DFT results

At the r2SCAN with HSE06's shift level, melt-quenched amorphous HfO2-Al2O3-ZrO2 (molar ratio 67.8:17:15.2) (remark: a learned potential made the glass) shows a calculated Tauc band gap of 5.50 eV and a refractive index n at λ = 633 nm of 2.004.

At the r2SCAN with HSE06's shift level, melt-quenched amorphous Al2O3-HfO2-ZrO2 (molar ratio 23.5:43.2:33.3) (remark: a learned potential made the glass) shows a calculated Tauc band gap of 5.34 eV and a refractive index n at λ = 633 nm of 1.989.

At the r2SCAN with HSE06's shift level, melt-quenched amorphous HfO2-Ta2O5-Nb2O5 (molar ratio 70.1:19.5:10.4) (remark: a learned potential made the glass) shows a calculated Tauc band gap of 4.41 eV and a refractive index n at λ = 633 nm of 2.162.

At the r2SCAN with HSE06's shift level, amorphous Zr61Hf23Al16 oxide (remark: a learned potential made the glass) shows a calculated Tauc band gap of 5.19 eV and a refractive index n at λ = 633 nm of 2.115.

According to r2SCAN with HSE06's shift, melt-quenched amorphous SiO2-TiO2-TeO2 (34 mol% SiO2 and 7 mol% TiO2, balance TeO2) (remark: a learned potential made the glass) has a calculated Tauc band gap of 3.82 eV and a refractive index n at λ = 633 nm of 1.959.

At the r2SCAN with HSE06's shift level, melt-quenched amorphous Ge49Se27Te24 (remark: a learned potential made the glass; this method failed a lab check: Tauc gap, between like materials) shows a calculated Tauc band gap of 0.582 eV.

According to r2SCAN with HSE06's shift, melt-quenched amorphous Si0.75Al0.19B0.06O1.32N0.37 (remark: a learned potential made the glass) has a calculated Tauc band gap of 5.82 eV and a refractive index n at λ = 633 nm of 1.604.

At the r2SCAN with HSE06's shift level, amorphous As28Sb10Te38Se24 (remark: a learned potential made the glass; this method failed a lab check: Tauc gap, between like materials) shows a calculated Tauc band gap of 0.853 eV.